First-principles data

Formula	Space group	System	Theory	Remark	Result	experiment
hexagonal FeTe	P63/mmc	-	PBE+rVV10L	-	net magnetic moment μ 0.7 μB per atom	-
intermetallic Mg<sub>2</sub>Cu	#70	-1% uniaxial strain along [010]	EAM (force field)	doubtful: it relaxed to a cell whose proportions differ from the given one's by over 8%	strain energy 0.328 meV atom⁻¹; uniaxial stress (tension positive) -0.541 GPa	-
GeBiSbTe4	R3m	(0001)-plane biaxial strain: +1.6%	rVV10	-	lattice strain Δd/d<sub>0</sub> of the (0001) planes -1.710 %	-
chromia (Cr<sub>2</sub>O<sub>3</sub>)	#167	-1% biaxial strain in the (10-10) plane	r²SCAN	doubtful	electron effective mass m* 2.44 m₀	-
wurtzite magnesium telluride	-	+0.5% biaxial strain in the (0001) plane	PBE	-	lattice parameter along the a axis 4.631 Å; c lattice constant 7.470 Å; volumetric mass density 3.637 g cm⁻³; mean nearest-neighbor separation 2.824 Å; shortest Mg–X distance (X in the first shell) 2.824 Å; distance from magnesium to the furthest atom in its first coordination sphere 2.824 Å	unstrained MgTe (hexagonal, P63mc): density 3.86 g/cm³; unstrained MgTe (wurtzite, P63mc): a = 4.54, c = 7.39 Å (298 K)
PbYPS	#123	-	r²SCAN	-	electronic DOS in a window of about ±0.2 eV centered on the Fermi energy 0.041 states/eV per atom	-
scandium gallium aluminum nitride ScGa<sub>2</sub>AlN<sub>4</sub>	#156	at 8 GPa	HSE06	-	calculated minimum direct band gap 3.888 eV	-
lithium manganese fluoride LiMnF<sub>3</sub>	#182	-	PBE+U	-	cell volume per atom 11 Å³/atom	-